We ran optB88-vdW//r2SCAN+rVV10 on tricarbonyl(trimethylenemethane)ruthenium adsorbed on a full inhibitor layer of (dimethylamino)trimethylsilane (bound by SiMe3(NMe2) + H* → SiC3H9* + C2H7N; 2.5 per nm²), less one molecule per cell, on (101)-oriented α-cristobalite SiO2 with single ≡Si–OH groups at a surface concentration of 4.9 nm⁻² (1.63 nm² supercell) (remark: not checked against measurements) and found that its E_ads of the molecule (negative = bound) is -0.95 eV.
When TiBr4 adsorbed on a full inhibitor layer of aniline (bound by aniline → C6H6N* + ½ H2; 1.9 per nm²), less one molecule per cell, on clean (0001) facet of Ru (1.57 nm² supercell) is calculated with r2SCAN+rVV10 (remark: not checked against measurements; a better pose may have been missed), the E_ads of the molecule (negative = bound) is -1.40 eV.